Simulation summary

At the r2SCAN level, the neutral Ga_i defect in monoclinic Ga2AlPAs2 (C2, monoclinic) (relative to the pure elements, supercell of 48 atoms) (remark: doubtful) shows an energy of formation of 3.57 eV.

According to optPBE-vdW, the Bi_Sb defect in tetragonal Y2Pt9Sb (P4/mmm, tetragonal) (sublattice concentration 1/4) has a N(E) within ~0.4 eV of EF of 0.510 states/eV per atom.

According to rMS-RPBEl, the neutral V_Al defect (next to 6 Al, 3 Co, 3 Ir and 2 Pt) in monoclinic Ir2Co2PtAl5 (C2/m, monoclinic) (relative to the pure elements, supercell of 30 atoms) (remark: doubtful: it includes the strain energy of another functional's geometry) has an energy of formation of 2.78 eV.

According to HSE06, a trigonal ordered ZnS0.25Se0.75(11-20) slab (P3m1, trigonal) (7.9 Å thick film) has an electron affinity χ of 3.30 eV.